Relaxed structures from a DFT study of a free-standing (011) film of 8 cation layers cut from monoclinic (P21/c) HfO2; with 3 HF taken up on each face per 37 Å² cell

They can include metastable forms, forms that only their symmetry keeps from distorting, and reference structures, such as a clean host or a free molecule. Many lattices were held, and may come from another functional. Learned potentials proposed many of the starting structures, and made any amorphous part.

A film (6 F, 6 H, 16 Hf and 32 O atoms), relaxed in r2SCAN+rVV10:
60
Lattice="5.0868 0 0 0.8486 7.3276 0 0 0 31.4" pbc="T T F"
H 3.18 4.867 7.003
F 1.5 1.062 7.835
O 3.589 4.617 7.839
F 1.082 4.759 7.798
H 4.561 4.824 7.814
H 5.184 2.864 8.587
F 3.502 0.079 9.273
O 0.573 2.905 9.426
Hf 2.147 4.497 9.516
Hf 1.711 1.013 9.763
O 1.643 6.45 9.802
O 2.947 2.649 10.173
O 3.89 4.984 10.504
Hf 5.099 6.519 11.057
O 0.199 1.157 11.301
Hf 4.563 3.139 11.355
O 1.092 4.542 11.442
O 2.602 0.306 11.617
O 3.4 3.607 12.915
O 5.72 6.523 13.059
Hf 1.35 0.689 13.157
O 0.659 2.706 13.275
Hf 1.729 4.634 13.49
O 2.957 6.193 13.958
O 2.998 1.239 14.24
Hf 4.204 2.784 14.735
O 5.265 4.728 14.965
Hf 4.617 6.749 15.027
O 0.247 0.877 15.13
O 2.518 3.827 15.297
O 3.423 7.198 16.593
O 4.845 2.818 16.756
Hf 1.322 4.274 16.863
O 5.762 6.296 16.932
Hf 0.887 0.914 17.152
O 2.097 2.459 17.643
O 2.98 4.831 17.941
Hf 4.211 6.388 18.404
O 4.437 0.995 18.616
Hf 3.736 3.001 18.736
O 5.306 4.483 18.833
O 1.698 0.105 18.972
O 2.488 3.37 20.279
O 4.867 6.481 20.432
Hf 0.531 0.543 20.531
O 4.893 2.52 20.619
Hf 0.845 4.505 20.827
O 2.084 6.026 21.332
O 2.157 1.046 21.713
Hf 3.391 2.669 22.128
O 4.286 4.576 22.056
Hf 3.763 6.521 22.405
O 4.506 0.733 22.531
F 1.611 3.631 22.635
H 5.098 0.781 23.295
F 2.504 6.613 23.936
F 3.769 2.798 24.035
H 0.963 6.078 24.149
O 5.073 5.945 24.176
H 4.924 5.013 24.397
